Simulation summary

Within r2SCAN on r2SCAN+rVV10 geometries, a C atom (in C6H18Cl2GeSbSi2; bonded to 3 H and Si; one of 6 alike) of the adsorbed product of the step O-GeCl3* + Sb(SiMe3)3 → O-GeCl2(Sb(SiMe3)2)* + SiMe3Cl (earlier: GeCl4 binds at O-H and loses Cl as HCl) on OH-terminated α-cristobalite SiO2(101) bearing 4.9 single Si–OH groups per square nanometer (at a coverage of 0.61/nm²) (remark: the product may have lower forms; less sure, as electrons probably drifted into a level that the hole pulls down) is found to have a Bader charge of C (with the core hole, counting its charge) of -1.38 e and an adsorbate's gain of Bader electrons with the core hole (which overstates the charge transfer) of 0.07.